Simulation summary

Compound	Case	Method	Remark	Result
Si(100)-(2×1) with H-Si-Si-H surface dimers (one H per dimer atom)	MoOCl4 adsorbed, simulation cell cross-section 1.18 nm²	transition-state theory on r²SCAN+rVV10	not checked against measurements; an electron probably moves on adsorption	Arrhenius activation energy of molecular desorption (250 °C) 0.64 eV; log10 of the prefactor of molecular desorption in s⁻¹ (250 °C) 16.6; log10 of the rate constant of molecular desorption in s⁻¹ (150 °C) 8.9; log10 of the rate constant of molecular desorption in s⁻¹ (250 °C) 10.4; log10 of the rate constant of molecular desorption in s⁻¹ (350 °C) 11.4; log10 of the rate constant of molecular desorption in s⁻¹ (450 °C) 12.1
amorphous SiO$_2$ with 4.1 OH/nm²	(cyclopentadienyl)tris(dimethylamido)hafnium adsorbed on a full inhibitor layer of (dimethylamino)dimethyl(octyl)silane (bound by SiMe2(nOct)(NMe2) + H* → SiC10H23* + C2H7N; 2.8 per nm²), less one molecule per cell,, simulation cell cross-section 1.45 nm²	transition-state theory on optB88-vdW//r²SCAN+rVV10	not checked against measurements; a better pose may have been missed; one patch of a glass that a learned potential made; the reference layer relaxed to a lower form; the slab has a lower form; with estimated vibrations	Arrhenius activation energy of molecular desorption (250 °C) 1.11 eV; log10 of the rate constant of molecular desorption in s⁻¹ (150 °C) 5.9; log10 of the rate constant of molecular desorption in s⁻¹ (250 °C) 8.5; log10 of the rate constant of molecular desorption in s⁻¹ (350 °C) 10.2